Computed values

formula & space group & system & method & remark & ¹⁷⁷Hf principal hyperfine coupling constant (smallest in magnitude) [MHz] & hafnium-177 hyperfine interaction tensor eigenvalue with the middle absolute value [MHz] & ¹⁷⁷Hf A-tensor eigenvalue of largest magnitude [MHz] \\
\hline
tetragonal HfSiO$_4$ (hafnium(IV) silicate) & No. 141 & Y$_\text{Hf}$-Al$_\text{Si}$, charge -1, spin 1/2, about Cs symmetry, nucleus: Hf with 8 O at 2.02 to 2.30 Å, 4.47 Å from the atom with the most spin & HSE06 & the isotropic part lacks core polarization & -1.39 & -1.46 & -1.57 \\